Computed values

A sheet of ZrPt2S2Se4 (Cm) (1 layer) was studied in LDA (remark: doubtful), where its IP equals 5.81 eV. The (112̄0) surface plane of rhombohedral AsISr₂ (#166) (9.1 Å thick film) was studied in r2SCAN, where its electron affinity equals 2.09 eV.